| Crystal | Symmetry | Functional | Remark | Calculated E$_g$ [eV] |
|---|---|---|---|---|
| BaCuScTe$_3$ | Cmcm | HSE06 hybrid DFT | - | 0.85 |
| Cd$_4$PCl$_5$ | C2/m | r²SCAN+rVV10 | - | 0.45 |
| NbOCl$_2$F | Cmc2$_1$ | HSE06 hybrid DFT | - | 2.81 |
| NdSBr | P2$_1$/c | HSE06 hybrid DFT | 4f levels left out | 3.49 |
| NaGa$_4$ | I4/mmm | r2SCAN meta-GGA | - | 0.00 |
| KZnAs | P4/nmm | r²SCAN+rVV10 | - | 0.35 |
| BeGaAsI | I-4m2 | HSE06+D3 | - | 0.75 |
| CaPo | Fm-3m | HSE06 hybrid DFT | - | 2.07 |